Compound  Symmetry  System  Theory  Result
Ru2Rh3Ag3  Pmm2  -  SevenNet-l3i5 (machine-learned potential)  G_VRH 32.69 GPa; aggregate Young's modulus Y (VRH) 91.86 GPa; polycrystalline Poisson's ratio ν (Hill average) 0.405; longitudinal sound speed in the polycrystalline material 4.270 km/s; polycrystalline shear wave velocity 1.707 km/s; Debye temperature derived from elastic moduli 231.2 K
tetragonal Sr2FeIr4Ge3  P-4m2  uniaxially strained by -1.5% along [110]  PBEsol  atomic volume 18.1 Å^3/atom
rhombohedral ordered Sc2GeTe0.25Se0.75  R-3m  -  r²SCAN  density 4.886 g/cm3; average nearest-neighbor distance ⟨d_NN⟩ 2.734 Å; a 7.829 Å; lattice constant c 19.49 Å; mean bond length between the Ge site and its 6 nearest neighbours 2.713 Å
Co5NiCu4  P3m1  -  v2-sregTM  net magnetic moment μ 0.87 μB/atom